Simulation summary

Compound; Symmetry; Case; Method; Result; experimental value
baddeleyite-type titanium dioxide; -; Lu_Ti, substituted fraction x = 1/8; hybrid DFT (HSE06); "calculated widest band gap in the vicinity of the Fermi level 3.627 eV; calculated highest occupied to lowest unoccupied eigenvalue gap 0.000 eV"; undoped TiO2 (anatase, I41/amd): band gap 3.2 eV (bulk)
ZnS (zinc sulphide); P3m1; Zr_Zn (site 1 of 8), substituted fraction x = 1/24; hybrid DFT (HSE06); "calculated widest band gap in the vicinity of the Fermi level 2.466 eV; calculated highest occupied to lowest unoccupied eigenvalue gap 0.436 eV; total magnetic moment per cell 2 Bohr magnetons; maximum spin magnetic moment on a single atom 1.066 Bohr magnetons"; undoped ZnS (β (cubic)): band gap 3.6 eV (direct)